Computed values

HSE06 run on (101)-oriented tetragonal Ba₅CaMg₄ surface in P4/mmm, 8.4 Å thick layer finished: work function = 2.54 eV
HSE06 run on tetragonal Pt₂Pd₉Cu in P4/mmm finished: mean density of states in a window of roughly ±0.4 eV centred on EF = 0.967 states/eV per atom, GH = 45.25 GPa, VRH Young's modulus = 125.6 GPa, elastic stiffness coefficient c11 = 220.2 GPa, elastic stiffness coefficient c12 = 171.1 GPa, elastic stiffness coefficient c13 = 169.1 GPa
r²SCAN+rVV10 run on monoclinic Sn₂Ge₆Se₇Te in Pm, neutral Ge monovacancy (site 3 of 6), 32-atom simulation cell (remark: doubtful: the cells may differ in a second way, such as a distortion that only some of them made, so their differences needn't come from the stated change) finished: average outward breathing displacement of the defect's nearest neighbours = 0.565 Å, maximum host-atom displacement = 1.750 Å
PBEsol run on monoclinic Sn₃Ge₅Si₄ in Cm, C on the Ge site (site 5 of 5), 1/15 substitution (remark: doubtful) finished: substitution energy = 1.88 eV
PBEsol run on tetragonal RuAsO₄ in I4₁md, N on the O site (next to 2 As and 1 Ru), 1/16 substitution finished: mean density of states in a window of roughly ±0.4 eV centred on EF = 0.393 states/eV per atom
HSE06 run on monoclinic La₂Zr₂GeO₉ in C2/m, neutral Zr-on-La antisite defect (14-fold site), 28-atom supercell, elemental reference states (remark: doubtful: it includes the strain energy of another functional's geometry) finished: defect formation energy = 3.64 eV
LDA run on monoclinic Sn₃GeSSe₇ in Cm, P on the Se site (site 6 of 7), 1/21 substitution (remark: doubtful: it includes the strain energy of another functional's geometry) finished: substitution energy = 1.53 eV
SCAN run on Pb7S5SeTe in Imm2, P substituting for S (site 5 of 5), 20% P finished: calculated width of the largest electronic gap close to EF = 0.287 eV, calculated energy separation between the highest filled and lowest empty states = 0.000 eV